Q: What does HSE06 on r²SCAN geometries give for Nb_Si at the perfect screw dislocation in silicon (Si) (Fd-3m, No. 227) (Burgers vector 1/2⟨110⟩, line along ⟨110⟩, core structure: glide set, reconstructed with a double period, one defect per 15.4 Å of line) (remark: the same calculation in r2SCAN missed its lab check)?
A: The E_b to the dislocation (q = 0, E_b > 0 attractive) is 1.76 eV.

Q: What does HSE06 on r²SCAN geometries give for interstitial lithium at the basal 30° Shockley partial with an carbon core in silicon carbide (SiC) (P6₃mc, No. 186) (4H polytype, Burgers vector 1/3⟨1-100⟩, line along ⟨11-20⟩, glide plane (0001), core structure: glide set, with its core atoms paired along the line, one defect per 12.3 Å of line) (remark: the same calculation in r2SCAN missed its lab check in Si)?
A: The E_b to the dislocation (q = +1, E_b > 0 attractive) is 0.50 eV.

Task: estimate the HSE06 on r²SCAN geometries result for Ge on As's site at the Ga core of the 30° Shockley partial in GaAs (F-43m) (Burgers vector 1/6⟨112⟩, line along ⟨110⟩, glide plane (111), core structure: glide set, with its core atoms paired along the line, one defect per 16.0 Å of line) (remark: the same calculation in r2SCAN missed its lab check in Si; only the best place tried, as it's hardly bound or is repelled; includes the potential of a charged line, which depends on the cell).
Answer: binding energy to the dislocation (positive = attractive) for a mid-gap Fermi level, charge state +1 at the core and -1 in the bulk 0.07 eV